Computed values

Within DFT-r2SCAN, NaSrFe2O6 (space group Fm-3m) is found to have a ρ_calc of 4.98 g/cm³, a cohesive energy (E_coh) of 4.74 eV atom⁻¹ and an electronic density of states at the Fermi level N(EF) of 0.27 per eV per atom. Within DFT-HSE06, K3Ba3Bi2Sb (space group #44) is found to have a calculated minimum vertical gap between the valence and conduction bands of 1.46 eV. NaBe2(BO3)F2 (space group #150) was studied in DFT-r2SCAN, where its calculated minimum vertical gap between the valence and conduction bands equals 6.11 eV. Within DFT-r2SCAN, NaNb3O8 (space group #59) is found to have a magnetization M of 0.0 μ_B/atom. Within r²SCAN+U, Mg2CrF6 (space group #10) is found to have a ρ_calc of 3.03 g/cm³ and a formation energy with respect to competing phases of 80 meV/atom. Ca4Ga3 (space group #123) was studied in DFT-r2SCAN, where its maximum local magnetic moment equals 0.32 μB, its saturation magnetization equals 0.06 T, its unsigned degree of spin polarisation at EF equals 51 % and its lowest energy among non-FM spin configurations, referenced to FM equals 28 meV per magnetic atom. Mn2V4O13 (space group C2) was studied in r²SCAN+U, where its mean atomic volume equals 21 Å³/atom. ScPt2In (space group Fm-3m) was studied in DFT-PBE, where its ρ_calc equals 12.71 g/cm³, its formation energy with respect to competing phases equals -3 meV/atom, its cohesive energy (E_coh) equals 5.28 eV atom⁻¹ and its electronic density of states at the Fermi level N(EF) equals 0.47 per eV per atom. Rb2ZnI4 (space group #11) was studied in HSEsol, where its calculated minimum vertical gap between the valence and conduction bands equals 4.17 eV, its calculated electronic band gap Eg with SOC included equals 3.89 eV, its ρ_calc equals 4.09 g/cm³ and its formation energy with respect to competing phases equals -22 meV/atom. Within r²SCAN+rVV10, BaSiP2 (space group I-42d) is found to have a mean atomic volume of 24 Å³/atom. Within r²SCAN+rVV10, Rb2SrMgBi2 (space group #26) is found to have a magnetization M of 0.0 μ_B/atom. Within r²SCAN+U, Na3Cr2Ti3O10 (space group P2/m) is found to have a mean atomic volume of 11 Å³/atom. Lu(IO3)(SO4) (space group #2) was studied in r²SCAN+rVV10, where its ΔEf equals -1.8 eV atom⁻¹. Within derived from G0W0 with the Bethe-Salpeter equation (from r²SCAN), MgTi2N2Cl4 (space group #12) is found to have a calculated distance of the optical gap E_opt from 3.1 eV of 0.25 eV. MgUHf2N4 (space group #139) was studied in DFT-r2SCAN, where its ΔEf equals -1.6 eV atom⁻¹. KEuS2 (space group #166) was studied in r²SCAN+rVV10, where its ρ_calc equals 3.94 g/cm³, its formation energy with respect to competing phases equals 19 meV/atom, its cohesive energy (E_coh) equals 4.24 eV atom⁻¹ and its electronic density of states at the Fermi level N(EF) equals 0.66 per eV per atom.